At the LAK on r2SCAN geometries level, an O atom (bonded to 1 Ga and 2 Zn; 3.67 Å from the defect) at interstitial H (charge -1; as a hydroxyl; nearest metals Zn at 2.4 Å, Zn at 2.5 Å, Zn at 2.6 Å, In at 3.1 Å and Ga at 3.3 Å) in a-InGaZnO4 at a low density of 5.24 g/cm³ (remark: such values missed their lab check; a learned potential made the glass; metals trap two of the electrons, and in HSE06 such forms are almost never as stable as charge +1; includes a lasting rearrangement of the glass) shows a ¹⁷O quadrupole coupling constant (C_Q) of -4.01 MHz.
At the LAK on r2SCAN geometries level, an O atom (bonded to 1 Ga and 3 Zn at 1.86 to 2.36 Å) in a-InGaZnO (In:Ga:Zn = 1:1:4) (quenched, defect-free, sample ID 4) (remark: such values missed their lab check; a learned potential made the glass) shows a ¹⁷O quadrupole coupling constant (C_Q) of 2.45 MHz.
At the r2SCAN meta-GGA level, an O atom (bonded to 4 In; 3.53 Å from the defect) at interstitial H (charge -1; as a hydroxyl; nearest metals In at 2.6 Å, Ga at 2.8 Å, Ga at 2.8 Å, In at 2.9 Å and Ga at 3.0 Å) in a-InGaO (In:Ga = 3:1) (remark: such values missed their lab check; a learned potential made the glass; it may ionize in a larger cell; metals trap two of the electrons, and in HSE06 such forms are almost never as stable as charge +1) shows a ¹⁷O quadrupole coupling constant (C_Q) of -2.21 MHz and a η (EFG) of 0.04.
At the LAK on r2SCAN geometries level, an O atom (bonded to 4 In; 3.90 Å from the defect) at interstitial H (charge +1; as a hydroxyl; nearest metals In at 2.7 Å, In at 2.8 Å, In at 2.9 Å, In at 3.0 Å and In at 3.1 Å) in a-InGaZnO (In:Ga:Zn = 4:1:1) (remark: such values missed their lab check; a learned potential made the glass; includes a lasting rearrangement of the glass) shows a ¹⁷O quadrupole coupling constant (C_Q) of 2.69 MHz.
At the HSE06 on r2SCAN geometries level, an O atom (bonded to 3 Ga; 2.64 Å from the defect) at interstitial H (charge -1; as H on metal; nearest metals Ga at 1.6 Å, Ga at 2.3 Å, Ga at 2.6 Å, Ga at 2.7 Å and Ga at 3.1 Å) in amorphous Ga2O3 (remark: such values missed their lab check; a learned potential made the glass; usually not the lowest form at this charge; includes a lasting rearrangement of the glass) shows a ¹⁷O quadrupole coupling constant (C_Q) of 5.42 MHz.
At the r2SCAN meta-GGA level, an O atom (bonded to 2 In and 2 Zn; 3.36 Å from the defect) at an O vacancy (charge +2; the missing O was bonded to 2 In and 2 Zn; nearest metals In at 1.6 Å, Zn at 2.8 Å, In at 2.8 Å, Zn at 3.2 Å and Zn at 3.2 Å) in a-InZnO (In:Zn = 1:3) (remark: such values missed their lab check; a learned potential made the glass; includes a lasting rearrangement of the glass) shows a ¹⁷O quadrupole coupling constant (C_Q) of -2.40 MHz and a η (EFG) of 0.59.
At the r2SCAN meta-GGA level, an O atom (bonded to 2 In, 1 Ga and 1 Zn; to 2 In and 1 Zn without the defect; 2.56 Å from the defect) at an O vacancy holding one H (charge -1; as H on metal; the missing O was bonded to 2 In and 1 Ga; nearest metals Ga at 1.7 Å, In at 2.1 Å, Zn at 2.7 Å, In at 3.4 Å and Zn at 3.5 Å) in a-InGaZnO (In:Ga:Zn = 4:2:3) (remark: such values missed their lab check; a learned potential made the glass; it may ionize in a larger cell; metals trap two of the electrons, and in HSE06 such forms are almost never as stable as charge +1; includes a lasting rearrangement of the glass) shows a ¹⁷O quadrupole coupling constant (C_Q) of -2.94 MHz and a η (EFG) of 0.85.
According to r2SCAN meta-GGA, an O atom (bonded to 2 In, 1 Ga and 1 Zn; 3.42 Å from the defect) at an O vacancy holding one H (charge -1; as H on metal; the missing O was bonded to 2 In and 2 Zn; nearest metals Zn at 1.5 Å, In at 2.1 Å, In at 2.2 Å, Zn at 2.4 Å and In at 3.4 Å) in a-InGaZnO (In:Ga:Zn = 2:1:1) (remark: such values missed their lab check; a learned potential made the glass; it may ionize in a larger cell; metals trap two of the electrons, and in HSE06 such forms are almost never as stable as charge +1) has a ¹⁷O quadrupole coupling constant (C_Q) of -3.78 MHz and a η (EFG) of 0.38.